Compound	Symmetry	System	Method	Remark	Result
Cr-substituted polar orthorhombic ZrO<sub>2</sub> with Cr on 12.5% of cation sites and 3.12% of the O sites vacant to compensate it	-	fully relaxed, one Zr<sub>28</sub>Cr<sub>4</sub>O<sub>62</sub> SQS, uniform switching through the tetragonal P4_2/nmc structure	r²SCAN+rVV10	not checked against measurements; the tetragonal structure is distorted	barrier height for polarization switching 82.0 meV per formula unit; relative energy of the reversed state (initial state = 0, dopants not redistributed) 38.2 meV per formula unit; c-axis spontaneous polarization, half the polarization change on switching 38.3 μC/cm2
oxygen vacancy in 2:1:3 amorphous In-Ga-Zn oxide (In:Ga:Zn cation ratio)	-	number of atoms: 162, sample index: 3	DD-PBE0	a learned potential made the glass; not checked against measurements; corrected for the glass's own relaxation	energy separation E<sub>C</sub> − E<sub>T</sub> for the +2/0 transition between the lowest-energy sites of the two charge states -0.31 eV
Cu(100) with adsorbed CF<sub>2</sub> and no other surface species or termination layer	-	intact molecule, surface coverage 0.99 nm^-2	rev-vdW-DF2	the same calculation in r2SCAN+rVV10 missed its lab check	adsorbate binding energy E<sub>b</sub> (more negative = stronger binding) -1.65 eV
amorphous InGaZnO<sub>4</sub> generated with a cooling rate of 3 K/ps	-	O atom (neighbours Ga at 1.88 Å (which has 4 O), In at 2.13 Å (6 O), In at 2.15 Å (5 O); 2.44 Å from the defect) at an O vacancy holding one H (charge +1; as H on metal; the missing O was bonded to 3 In and 1 Zn; nearest metals In at 2.1 Å, In at 2.1 Å, In at 2.5 Å, Zn at 2.7 Å and Ga at 3.1 Å)	HSE06 on r²SCAN geometries	such values missed their lab check; a learned potential made the glass	C_Q(¹⁷O) 5.62 MHz; quadrupolar asymmetry 0.57
gaseous W(PF3)6	-	-	PBE0-D3(BJ)	-	W-P bond length (central atom to ligand) 2.346 Å; q(W) of the central atom, IAO -0.80 e; q<sub>Bader</sub>(W), central atom 0.72 e
aqueous cleavage of the Si-H bond of SiH(SiH3)2-H (a cluster model of silicon) by OH⁻ with N(CH3)4⁺	-	1 M pre-complexed etchant, +3 explicit H2O, associative route	B3LYP-D4/C-PCM	this method missed its lab check; rough, as its top isn't a saddle	free energy rise between the two structures that determine the ωB97M-V barrier (25 °C) 88.6 kJ/mol
zinc-blende AlP	F-43m	Zn on Al's site	r²SCAN with HSE06 band edges + a polaron self-interaction correction	may be too deep; this method missed its lab check	acceptor ionization energy (0/-) 0.50 eV; (0/-) level's depth below the conduction band minimum 1.78 eV
the reaction hfac* → CF2C(O)CHC(CF3)O* + F* on Ru(0001)	-	hfac: hexafluoroacetylacetonate	r²SCAN+rVV10//rev-vdW-DF2	not checked against measurements	reaction energy E<sub>rxn</sub>, non-interacting separate adsorbates -0.53 eV